Task: estimate the DFT-r2SCAN result for a neutral O-site vacancy (V_O) (6-fold site) in A-type Pm2O3 (cell size N_atoms = 30).
Answer: average outward relaxation of the first-neighbor shell around the defect 0.062 angstrom and largest host-atom relaxation distance 0.062 angstrom

Q: What does vdW-DF3-opt2 give for a neutral Ge-site vacancy (V_Ge) in PtLaMgGe2 (I-4m2, No. 119) (cell size N_atoms = 25)?
A: The density of states within about 0.4 eV of the Fermi energy is 0.412 states/eV per atom.

Task: estimate the PBEsol+D3(BJ) result for the (010) surface of MgCd2STe2 (Cm) (11.0 Å film) (remark: doubtful: it includes the strain energy of another functional's geometry).
Answer: γ_surf 0.58 J/m^2

Task: estimate the rVV10 result for U2N3(0001) surface (P-3m1, No. 164) (film thickness 11.3 Å).
Answer: work function 4.21 eV

Task: estimate the AM05 result for a neutral Pd vacancy in BaLaPd2As2 (P-3m1) (24-atom cell).
Answer: density of states within about 0.4 eV of the Fermi energy 0.377 states/eV per atom

Q: What does DFT (LDA) give for Li2HCl(11-20) surface (R-3m, No. 166) (film thickness 11.6 Å) (remark: doubtful: it includes the strain energy of another functional's geometry)?
A: The γ_surf is 0.43 J/m^2.

Task: estimate the HSE06+D3 result for a sheet of TeSe2 (R-3m, No. 166) (1 layer thick).
Answer: conduction band minimum below the vacuum level 5.00 eV

Task: estimate the DFT-PBEsol result for N substituting for O (next to 1 Ru and 2 W) in RuWO5 (Amm2) (under -0.75% of biaxial strain in the (100) plane (on the ordered crystal's own axes), 10% N).
Answer: a-axis lattice constant 3.741 angstrom, b lattice parameter 3.880 angstrom, c-axis length 12.20 angstrom, ⟨dNN⟩ (dopant site, 3-fold coordination) 1.953 angstrom and per-atom volume change ΔV/V0 0.117 %

Q: What does DFT-r2SCAN give for TbIr2B2 (Fddd)?
A: The atomic volume is 14.6 Å^3/atom.

Q: What does WC give for CuGaBr4 (I-4)?
A: The calculated widest gap in the density of states around EF is 1.829 eV and the calculated ε(lowest unoccupied) − ε(highest occupied) is 1.829 eV.

Q: What does DFT-r2SCAN give for the (11-20) surface of SrPdAs (P63/mmc) (8.5 Å film) (remark: doubtful: it includes the strain energy of another functional's geometry)?
A: The γ_surf is 1.05 J/m^2.

Task: estimate the DFT-r2SCAN result for a neutral F vacancy (site 3 of 3) in Mn3ZnF8 (C222) (36-atom cell) (remark: not the ground state).
Answer: total spin moment ms of the cell 44 Bohr magnetons and largest single-site spin moment (m_max) 4.449 Bohr magnetons

Task: estimate the DFT-HSE06 result for PdCo2Ti2(1 0 0) surface (P4/mbm, No. 127) (film thickness 13.5 Å) (remark: doubtful: it includes the strain energy of another functional's geometry).
Answer: γ_surf 2.22 J/m^2

Task: estimate the DFT (LDA) result for Se at the O position (Se_O) (site 2 of 4) in carlfriesite (CaTe3O8) (1 out of 16) (remark: doubtful: it includes the strain energy of another functional's geometry).
Answer: substitution energy 4.31 eV

Task: estimate the DFT-r2SCAN result for Rh4BaSO7 (Cm, No. 8) (middle pair) (remark: doubtful: the cells may differ in a second way, such as a distortion that only some of them made, so their differences needn't come from the stated change).
Answer: pair association energy (negative favors association) 0.263 eV

Task: estimate the B3PW91 result for a neutral Ge antisite on the Sn site (Ge_Sn) (next to 3 S and 3 Se) in SnGeSSe3 (P3m1, No. 156) (cell size N_atoms = 36).
Answer: calculated widest gap in the density of states around EF 1.008 eV and calculated ε(lowest unoccupied) − ε(highest occupied) 1.008 eV

Q: What does DFT-HSE06 give for PdRhBaSb2 (P4/nmm, No. 129)?
A: The calculated band gap Eg is 0.00 eV.

Task: estimate the DFT-r2SCAN result for Nb at the Sc position (Nb_Sc) (14-fold site) in Sc3Mg5 (Cmmm, No. 65) (1 out of 12).
Answer: a-axis lattice constant 7.302 angstrom, b lattice parameter 9.979 angstrom, c-axis length 4.962 angstrom, ⟨dNN⟩ (dopant site, 14-fold coordination) 3.237 angstrom and per-atom volume change ΔV/V0 -1.847 %

Q: What does DFT-r2SCAN give for Cu2LaGeSi (I4mm, No. 107)?
A: The a-axis lattice constant is 4.188 angstrom and the c-axis length is 10.00 angstrom.

Q: What does DFT (LDA) give for Hf3S4Se2 (P31m, No. 157)?
A: The calculated widest gap in the density of states around EF is 0.745 eV and the calculated ε(lowest unoccupied) − ε(highest occupied) is 0.745 eV.

Task: estimate the DFT-r2SCAN result for a neutral Cu-site vacancy (V_Cu) in CuKS (P63/mmc, No. 194) (cell size N_atoms = 24).
Answer: average outward relaxation of the first-neighbor shell around the defect 0.059 angstrom and largest host-atom relaxation distance 0.127 angstrom

Q: What does PET-OMat-S+D3(BJ) (machine-learned potential) give for a neutral Se antisite on the S site (Se_S) (site 3 of 4) in Cd8S4SeTe3 (P1, No. 1) (32-atom simulation cell, with respect to the elemental phases)?
A: The defect formation energy is 0.19 eV.

Q: What does SevenNet-l3i5 (machine-learned potential) give for Ni2SnS3 (P-3m1, No. 164)?
A: The c44 is 18.80 GPa, the largest normal-mode wavenumber at the simulation cell's Brillouin-zone center is 318.5 cm-1, the Poisson's ratio (Voigt–Reuss–Hill average) is 0.378, the aggregate compressional wave velocity VP is 3.876 km s⁻¹, the S-wave velocity of the polycrystalline material is 1.717 km s⁻¹ and the Debye characteristic temperature from elastic data is 220.1 K.

Q: What does PET-MAD-S 1.6 (machine-learned potential) give for Cu at the Hg position (Cu_Hg) in HgPo (P3121, No. 152) (1 out of 12)?
A: The substitution energy is 0.60 eV.